{"compound": "CdSiSeTe₂", "system": "nanosheet", "method": "MACE-MPA-0 (machine-learned potential)", "remark": "doubtful: it includes the strain energy of another functional's geometry", "formation energy from the elements [eV/atom]": -0.08}
{"compound": "ordered AlP₀.₅As₀.₅", "space_group": "R3m", "method": "MACE-MPA-0 (machine-learned potential)", "formation energy from the elements [eV/atom]": -0.55}
{"compound": "Hf₄CN₃", "space_group": "C2/m", "method": "PBEsol", "formation energy from the elements [eV/atom]": -1.76}
{"compound": "ordered PbGe₀.₅Sn₀.₅", "space_group": "P4̄m2", "method": "WC", "remark": "doubtful: it includes the strain energy of another functional's geometry", "formation energy from the elements [eV/atom]": 0.25}